Formula, System, Theory, Remark, Total IAO charge of the explicit outer hydration shell [e]
[Zn(NH₃)₂(OH)(H₂O)₂]⁺ dissolved in water, "trigonal bipyramidal, singlet", ωB97M-V/SMD//B3LYP-D4 with 12 explicit outer waters, -, 0.10
aqueous [Fe(CN)5(H2O)]²⁻, "octahedral, doublet, ligand bound by 5 C; ligand, in any protonation state: cyanide", ωB97M-V/SMD//B3LYP-D4 with 12 explicit outer waters, -, -0.20
[Sr(NH₂OH)(H₂O)₇]²⁺ in aqueous solution, "dodecahedral, singlet, ligand bound by 1 amine N, protonated at O on N; ligand, in any protonation state: hydroxylamine", ωB97M-V/SMD//B3LYP-D4 with 12 explicit outer waters, -, 0.43
[Al(HSO₄)(H₂O)₅]²⁺ in aqueous solution, "octahedral, singlet, ligand bound by 1 sulfuryl O, protonated at sulfuryl O; ligand, in any protonation state: sulfate", ωB97M-V/SMD//B3LYP-D4 with 12 explicit outer waters, a species often fell apart among outer waters, 0.91
aqueous [VCl2(OH)(H2O)3], "octahedral, triplet", ωB97M-V/SMD//B3LYP-D4 with 12 explicit outer waters, -, 0.30
[Sr(C₂H₄NO₂)(H₂O)₇]⁺ dissolved in water, "dodecahedral, singlet, ligand bound by 1 carboxyl O; ligand, in any protonation state: glycinate", ωB97M-V/SMD//B3LYP-D4 with 12 explicit outer waters, -, 0.27
[Cu(HS)(H₂O)] dissolved in water, "linear, singlet; ligand, in any protonation state: sulfide", ωB97M-V/SMD//B3LYP-D4 with 12 explicit outer waters, -, 0.06
[Ni(C₃H₂O₄)(H₂O)₄] dissolved in water, "octahedral, triplet, ligand bound by 2 carboxyl O; ligand, in any protonation state: malonate", ωB97M-V/SMD//B3LYP-D4 with 12 explicit outer waters, -, 0.05
LaF₅(OH)³⁻ ion in water solution, "octahedral, singlet", ωB97M-V/SMD//B3LYP-D4 with 12 explicit outer waters, -, -0.89
aqueous [Ca(SO4)(H2O)5], "pentagonal bipyramidal, singlet, ligand bound by 2 sulfuryl O; ligand, in any protonation state: sulfate", ωB97M-V/SMD//B3LYP-D4 with 12 explicit outer waters, -, 0.17
[MoO₂(C₃H₅O₃)(OH)(H₂O)] dissolved in water, "octahedral, singlet, ligand bound by 1 alcohol O and 1 carboxyl O, protonated at carboxyl O; ligand, in any protonation state: L-lactate", ωB97M-V/SMD//B3LYP-D4 with 12 explicit outer waters, -, 0.15
[SnF₂(OH)₃(H₂O)]⁻(aq), "octahedral, singlet", ωB97M-V/SMD//B3LYP-D4 with 12 explicit outer waters, -, -0.23
[Fe(C₄H₃O₆)(H₂O)₃] dissolved in water, "octahedral, sextet, ligand bound by 1 alcohol O and 2 carboxyl O, protonated at alcohol O; ligand, in any protonation state: L-tartrate", ωB97M-V/SMD//B3LYP-D4 with 12 explicit outer waters, -, 0.12
[WO₂(C₆H₅O₃)(OH)(H₂O)] dissolved in water, "octahedral, singlet, ligand bound by 1 carbonyl O and 1 phenolic O; ligand, in any protonation state: maltolate", ωB97M-V/SMD//B3LYP-D4 with 12 explicit outer waters, -, 0.04
aqueous [Ga(C2H3O2)(H2O)5]²⁺, "octahedral, singlet, ligand bound by 1 carboxyl O; ligand, in any protonation state: acetate", ωB97M-V/SMD//B3LYP-D4 with 12 explicit outer waters, a structure keeps a stray imaginary mode, 0.75
[Ru(HO₂)₂(H₂O)₄]²⁺ in aqueous solution, "octahedral, singlet, ligand bound by 2 O, protonated at O ×2; ligand, in any protonation state: peroxide", ωB97M-V/SMD//B3LYP-D4 with 12 explicit outer waters, -, 0.76
[Co(C₅H₁₀NO₂S)(H₂O)₃]⁺ dissolved in water, "octahedral, quartet, ligand bound by 1 amine N, 1 carboxyl O and 1 thioether S; ligand, in any protonation state: L-methioninate", ωB97M-V/SMD//B3LYP-D4 with 12 explicit outer waters, -, 0.15
[Cu(CH₄N₂O)(H₂O)₅]²⁺ in aqueous solution, "octahedral, doublet, ligand bound by 1 carbonyl O; ligand, in any protonation state: urea", ωB97M-V/SMD//B3LYP-D4 with 12 explicit outer waters, -, 0.54
NiF₄(H₂O)₂²⁻ (aq), "octahedral, triplet", ωB97M-V/SMD//B3LYP-D4 with 12 explicit outer waters, a species may have a lower form, -0.53
[In(NH₃)₂(OH)(H₂O)₃]²⁺ in aqueous solution, "octahedral, singlet", ωB97M-V/SMD//B3LYP-D4 with 12 explicit outer waters, -, 0.37
aqueous [Hg(C2H8N2)(H2O)4]²⁺, "octahedral, singlet, ligand bound by 2 amine N; ligand, in any protonation state: ethylenediamine", ωB97M-V/SMD//B3LYP-D4 with 12 explicit outer waters, -, 0.35
[CeF₂(OH)(H₂O)₃] dissolved in water, "octahedral, doublet", ωB97M-V/SMD//B3LYP-D4 with 12 explicit outer waters, -, -0.08
[Zn(C₃H₂O₄)(H₂O)₄] dissolved in water, "octahedral, singlet, ligand bound by 2 carboxyl O; ligand, in any protonation state: malonate", ωB97M-V/SMD//B3LYP-D4 with 12 explicit outer waters, -, 0.15
[Fe(C₂H₄NO₂)(H₂O)₄]²⁺ in aqueous solution, "octahedral, sextet, ligand bound by 1 O on N and 1 carbonyl O, protonated at amide N; ligand, in any protonation state: acetohydroxamate", ωB97M-V/SMD//B3LYP-D4 with 12 explicit outer waters, -, 0.54
[Al(C₂H₅NO₂)(OH)(H₂O)₄]²⁺ in aqueous solution, "octahedral, singlet, ligand bound by 1 carboxyl O, protonated at amine N; ligand, in any protonation state: glycinate", ωB97M-V/SMD//B3LYP-D4 with 12 explicit outer waters, -, 0.49
[Co(NH₃)₅(OH)]²⁺ in aqueous solution, "octahedral, singlet", ωB97M-V/SMD//B3LYP-D4 with 12 explicit outer waters, -, 0.09
[InF₂(OH)(H₂O)₃] dissolved in water, "octahedral, singlet", ωB97M-V/SMD//B3LYP-D4 with 12 explicit outer waters, -, 0.14
aqueous [Co(S2O3)(H2O)5], "octahedral, quartet, ligand bound by 1 S; ligand, in any protonation state: thiosulfate", ωB97M-V/SMD//B3LYP-D4 with 12 explicit outer waters, -, 0.23
aqueous [Fe(C₃H₃NS)(H₂O)₅]³⁺ ion, "octahedral, sextet, ligand bound by 1 ring N; ligand, in any protonation state: thiazole", ωB97M-V/SMD//B3LYP-D4 with 12 explicit outer waters, -, 0.87
[VF₄(H₂O)₂]⁻(aq), "octahedral, triplet", ωB97M-V/SMD//B3LYP-D4 with 12 explicit outer waters, -, -0.07
[Sn(CH₃N₅)(OH)(H₂O)₂]⁺ dissolved in water, "seesaw, singlet, ligand bound by 1 ring N, protonated at ring N; ligand, in any protonation state: 5-aminotetrazolate", ωB97M-V/SMD//B3LYP-D4 with 12 explicit outer waters, -, 0.27
aqueous [Hf(SO4)2(H2O)4], "dodecahedral, singlet, ligand bound by 4 sulfuryl O; ligand, in any protonation state: sulfate", ωB97M-V/SMD//B3LYP-D4 with 12 explicit outer waters, -, 0.32